(100) Pd2Ca4N surface [I4/mmm, no. 139], 7.0 Å thick by DFT-HSE06 (remark: doubtful: the k-mesh, or the interpolation on it, may be too coarse) → N(E) within ~0.2 eV of EF 0.289 states/eV per atom
(100) Ir2Hf2La surface [I4/mmm, no. 139], 6.7 Å thick by r2SCAN+SOC → N(E) within ~0.2 eV of EF 0.905 states/eV per atom
GaRhCaSr, (11-20) slab, ~11 Å thick, indexed on the ordered crystal's axes, outermost Ga replaced by Sn by DFT-r2SCAN → N(E) within ~0.2 eV of EF 0.835 states/eV per atom
MgCoGa2 [P21/c], (010) surface, 10.7 Å film by HISS → N(E) within ~0.2 eV of EF 0.295 states/eV per atom
TaSeTe [P3m1, no. 156] by TM → N(E) within ~0.2 eV of EF 0.621 states/eV per atom, mean carrier speed at the Fermi energy 4.674 10⁵ m/s
GaRuMg, (100) slab, roughly 10 angstroms thick, using the ordered phase's crystallographic axes by DFT-r2SCAN → N(E) within ~0.2 eV of EF 0.514 states/eV per atom
SrCu4Ga4 [I4/m], (100) surface, 8.3 Å film by BEEF-vdW (remark: doubtful) → N(E) within ~0.2 eV of EF 0.265 states/eV per atom
(11-20) Ti2HfC2 surface [R-3m, no. 166], 9.4 Å thick by r2SCAN+SOC → N(E) within ~0.2 eV of EF 0.662 states/eV per atom
Sc2Ti2CBi2, (001) slab, ~15 Å thick, indexed on the ordered crystal's axes, outermost Sc replaced by Hf by BLYP → N(E) within ~0.2 eV of EF 0.706 states/eV per atom
HfTiV2N4 [R3m], (11-20) surface, 7.5 Å film by DFT-PBEsol → N(E) within ~0.2 eV of EF 0.529 states/eV per atom
Rh2MnZr [Fm-3m, no. 225] by DFT-PBEsol → N(E) within ~0.2 eV of EF 0.356 states/eV per atom, mean carrier speed at the Fermi energy 4.180 10⁵ m/s, spin polarisation in the vicinity of the Fermi level -36.89 %, largest atomic spin magnetic moment 3.900 μ_B
Au2Ag3 [Fdd2] by DFT-HSE06 → N(E) within ~0.2 eV of EF 0.237 states/eV per atom
(100) BiSn2Ga2 surface [P4/mbm, no. 127], 12.8 Å thick by DFT (LDA) (remark: doubtful) → N(E) within ~0.2 eV of EF 0.387 states/eV per atom
ThSe, (110) slab, thickness ~10 Å, La replacing the outermost Th atoms by DFT-HSE06 → N(E) within ~0.2 eV of EF 0.457 states/eV per atom
phi-AgIn2 [I4/mcm] by BEEF-vdW → N(E) within ~0.2 eV of EF 0.408 states/eV per atom
(110) CoIrGe2 surface [Fm-3m, no. 225], 6.3 Å thick by DFT-HSE06 → N(E) within ~0.2 eV of EF 0.405 states/eV per atom, spin polarisation in the vicinity of the Fermi level -2.96 %, largest atomic spin magnetic moment 1.818 μ_B